DFT results

PBEsol predicts that AuInTe4 in C2/m (-3% biaxial strain in the (001) plane) has an average DOS within approximately ±0.2 eV of the Fermi level of 0.451 states/eV per atom and an elastic strain energy of 21.86 meV per atom.

PBEsol gives MgNiTh2N4 in Pmm2 (+1.5% shear strain between [001] and [100]) an average DOS within approximately ±0.2 eV of the Fermi level of 0.252 states/eV per atom, an elastic strain energy of 0.370 meV per atom and a shear stress τ of 0.546 GPa.

BLYP gives Ag₂MgSr in No. 166 an average DOS within approximately ±0.2 eV of the Fermi level of 0.471 states/eV per atom and an average band velocity magnitude at EF of 7.454 10⁵ m/s.

MS-B86bl predicts that Pd3Sn in Pmmn (on the lattice of Ag3Sn) has an average DOS within approximately ±0.2 eV of the Fermi level of 0.448 states/eV per atom.